Simulation summary

Compound & Symmetry & Case & Functional & Remark & Ionization energy [eV] \\
\hline
K$_2$NaO$_4$Sb (1 0 0) surface & I-4 & 15.3-Å-thick slab & HSE06 hybrid DFT & - & 7.17 \\
Ag$_2$GeSTe$_2$ (0 1 0) surface & Cmc2$_1$ & 7.3-Å-thick slab & DFT (PBEsol) & - & 5.12 \\
magnesium cadmium zinc telluride (MgCdZn$_3$Te$_5$) & Cm & (0 1 0) face, 8.8-Å-thick slab & DFT (PBEsol) & - & 5.34 \\
calcium bismuth oxide (CaBi$_2$O$_4$) & R-3m & two-dimensional crystal, 1L nanosheet & sX-LDA & - & 5.08 \\
uranium trioxide (1 0 0) surface & P2$_1$2$_1$2$_1$ & 10.4-Å-thick slab & HSE06 hybrid DFT & - & 7.93 \\
GaIn$_5$S$_3$Se$_3$ & Cm & two-dimensional crystal, 1L nanosheet & optPBE-vdW & - & 6.23 \\
INZn$_2$ (0 0 1) surface & Pnma & 11.8-Å-thick slab & DFT (PBEsol) & - & 6.15 \\
β-potassium borohydride (1 0 0) surface & - & 9.3-Å-thick slab & r2SCAN meta-GGA & - & 6.78 \\
barium strontium scandium oxide (BaSr$_2$Sc$_2$O$_6$) & I4/mmm & (1 0 1) face, 4.0-Å-thick slab & DFT (PBEsol) & - & 4.57 \\
hafnium tin sulfide (Hf$_2$SnS$_6$) & P-31m & two-dimensional crystal, 1L nanosheet & HSE06+D3 & - & 7.26 \\
cesium ytterbium iodide (CsYbI$_3$) & Pnma & (0 0 1) face, 16.6-Å-thick slab & HSE06 hybrid DFT & 4f levels left out & 6.93 \\
In3GaP4 & I-42m & (100) surface, 14.4 Å film & DFT (PBEsol) & - & 5.31 \\